Simulation summary

* FeAl6Si2 (space group P-62m), (10-10) surface, 5.8 Å film: BEEF-vdW magnetic moment per atom 0.10 μ_B/atom
* CuSrF₄ (space group I4/mcm), neutral vacant Sr site (VSr), calculated in a cell of 24 atoms: r²SCAN+rVV10 net spin magnetization integrated over the cell 2 μB, largest single-site spin moment (m_max) 0.523 μB
* Zr3TiSe2Te6 (space group P2/m), sheet, 2 layers: rev-vdW-DF2 vacuum work function 5.14 eV
* Fe2PdNi (space group I4/mmm), (100) surface, 5.4 Å film: rMS-RPBEl vacuum work function 4.46 eV
* gallium-III (space group I4/mmm), (110) surface plane, 6.0-Å-thick slab: hybrid DFT (HSE06) (remark: doubtful) density of states within about 0.2 eV of the Fermi energy 0.433 states/eV per atom
* Sc₃CAs (space group Cmcm), neutral vacant C site (VC), 30-atom cell, μ_i = μ_i(pure element): DFT-PBEsol formation energy 1.42 eV
* TiHf₂Se₄Te₂ (space group C2/m), substitutional La on the Hf site (LaHf), 1 out of 6: r²SCAN+D3(BJ) lattice parameter along the a axis 14.76 angstrom, lattice constant b 3.800 angstrom, unit-cell edge length c 9.041 angstrom, mean dopant–neighbour distance over the 6 closest atoms 3.014 angstrom, relative change in volume per atom 3.308 %
* Co₄ZrP₂ (space group P4₂/mnm): BEEF-vdW density of states within about 0.4 eV of the Fermi energy 1.046 states/eV per atom, spin polarisation of the electronic states near the Fermi level -12.25 %, largest single-site spin moment (m_max) 0.386 μB
* Bi₂Sb₂S₃Te₃, substitutional Cd on the Bi site (CdBi) in a sheet, 1 out of 4: DFT-PBEsol vacuum work function 5.32 eV
* Mn2HfWO8 (space group Cmmm), (010) surface, 3.5 Å film: HSEsol (remark: not the ground state) E_vac − E_CBM 5.49 eV
* NbCaO₄ (space group P-1): DFT-PBEsol ΔE_f -2.76 eV/atom
* In₂RbCsO₂ (space group P1): hybrid DFT (HSE06) atomic volume 27.1 Å³/atom